Simulation summary

[optPBE-vdW] Cr4Fe8AlGa3 (P-43m) (remark: doubtful): magnetic moment per atom = 0.56 μB/atom
[DFT (PBEsol)] RhPtNiGa (#216): magnetic moment per atom = 0.23 μB/atom
[HSE06 hybrid DFT] (110)-oriented Ir2Ni5Ga surface (#69), t_film = 6.3 Å: magnetic moment per atom = 0.69 μB/atom
[BLYP+SOC] MnSi2 (I4/mmm), (001) surface, 14.6 Å film: magnetic moment per atom = 0.16 μB/atom
[HSEsol] V2Cr2GaSe8 (#44): magnetic moment per atom = 0.69 μB/atom
[DFT (PBEsol)] (100)-oriented ErFe2B2 surface (#139), t_film = 3.6 Å: magnetic moment per atom = 1.27 μB/atom
[optB88-vdW+SOC] Co2Cu2Ni (C2/m): magnetic moment per atom = 0.73 μB/atom
[SOGGA] (100)-oriented NpAsS surface (#129), t_film = 5.7 Å: magnetic moment per atom = 1.11 μB/atom